VHf2 [P-3m1], (0001) biaxial strain, ε = -2% by GGA-PBE -> atomic volume 19.2 Å3/atom
WTaS4, free-standing 2D crystal, in-plane strain: +3%, biaxial by GGA-PBE -> electronic DOS in a window of about ±0.2 eV centered on the Fermi energy 0.366 states/eV per atom
SnSSe [P3m1] by PBE+D3(BJ) -> a 3.747 Å, unit-cell parameter c 11.82 Å, ρ 5.311 g/cm³, average nearest-neighbour interatomic distance 2.638 Å
Zn11Cd [Pmm2], (100) biaxial strain, ε = -0.5% by SevenNet-0 (machine-learned potential) -> atomic volume 15.8 Å3/atom
Ni3Pd3Rb4S8 [C2], (001) biaxial strain, ε = -1% by GGA-PBE -> strain energy Es 0.493 meV/atom, average in-plane stress (tensile positive) -0.325 GPa
Cd3MgTe4 [P3m1] by revPBE -> calculated E_gap 0.95 eV
boron nitride [P-6m2] by rev-vdW-DF2 -> a 2.511 Å, unit-cell parameter c 6.478 Å, ρ 2.331 g/cm³, average nearest-neighbour interatomic distance 1.449 Å, minimum first-shell coordination distance d_min of N 1.449 Å, longest center-to-vertex distance in the N coordination polyhedron 1.449 Å; vs measured: a = 2.504, c = 6.661 Å (α, hexagonal); BN (cubic (β), F-43m): density 3480 kg/m³
Hf2SnBaO6 [P4/mmm] by MACE-MPA-0 (machine-learned potential) -> GH 77.31 GPa, polycrystalline Young's modulus (Hill) 201.0 GPa, C11 305.7 GPa, C12 99.68 GPa, C13 95.29 GPa, C33 314.6 GPa
SnCuIn3 [Cm] by GGA-PBE -> enthalpy of formation 0.08 eV per atom
Ge2BiSb3Te8 [R3m], -1% biaxial strain in the (0001) plane by GGA-PBE -> atomic volume 30.8 Å3/atom
Ni2Co2GeSi3 [Pm], (001) biaxial strain, ε = -1% by vdW-DF -> electronic DOS in a window of about ±0.2 eV centered on the Fermi energy 0.414 states/eV per atom, strain energy Es 2.126 meV/atom, average in-plane stress (tensile positive) -2.758 GPa
lead titanium oxide, free-standing 2D crystal by HSE06 -> EA 1.40 eV
L12 lanthanum tristannide by TPSS (remark: doubtful) -> mean Fermi velocity ⟨vF⟩ 6.212 10⁵ m/s
SiGe [P3m1], uniaxial strain ε = +1.2% along [11-20] by PBE0 -> calculated E_gap 1.54 eV; vs measured: Si0.5Ge0.5 (alloy, amorphous): optical gap 1.43 eV (film, hydrogenated a-Si,Ge:H, about 50 at.% Ge, magnetron sputtered, Tauc plot)
GeSn3O4 [Cm] by rev-vdW-DF2 -> mean distance d_avg of the 4 nearest atoms from the Ge site 2.205 Å
AlGaIn2O6 [P-6m2], (0001) biaxial strain, ε = +0.5% by PBE0@PBE -> calculated E_gap 3.83 eV